- SnGeTe2(010) slab (Cm), film thickness 6.4 Å: PBEsol surface energy 0.44 J m⁻²
- ZnMg2O3(10-10) slab (P-3m1), film thickness 5.2 Å: PBE+D3(BJ) (remark: doubtful: it includes the strain energy of another functional's geometry) surface energy 2.67 J m⁻²
- B2AsSb(11-20) slab (R3m), film thickness 7.2 Å: PBE surface energy 1.15 J m⁻²
- MoWN2(11-20) slab (P3m1), film thickness 5.8 Å: PBE (remark: doubtful: it includes the strain energy of another functional's geometry) surface energy 1.36 J m⁻²
- antifluorite disodium sulfide(111) slab, film thickness 7.5 Å: r2SCAN surface energy 0.30 J m⁻²
- WTa(010) slab (Cmmm), film thickness 9.3 Å: MACE-MPA-0 (machine-learned potential) surface energy 2.77 J m⁻²
- wilkmanite (trinickel tetraselenide) (C2/m), (001) slab, film thickness 15.8 Å: PBE (remark: doubtful: it includes the strain energy of another functional's geometry) surface energy 0.81 J m⁻²
- ZnHgSSe(11-20) slab (P3m1), film thickness 8.0 Å: PET-MAD-S 1.6 (machine-learned potential) surface energy 0.17 J m⁻²
- GaIn2N3(100) slab (Cmc2_1), film thickness 15.6 Å: PBE surface energy 1.38 J m⁻²
- MoN (P63/mmc), (10-10) surface, 9.8 Å film: PBE (remark: doubtful: it includes the strain energy of another functional's geometry) surface energy 2.05 J m⁻²
- MoSi2C3(010) slab (Imm2), film thickness 19.2 Å: SevenNet-l3i5 (machine-learned potential) surface energy 1.71 J m⁻²
- TiZrN2(11-20) slab (P-6m2), film thickness 6.2 Å: LDA (remark: doubtful: it includes the strain energy of another functional's geometry) surface energy 2.78 J m⁻²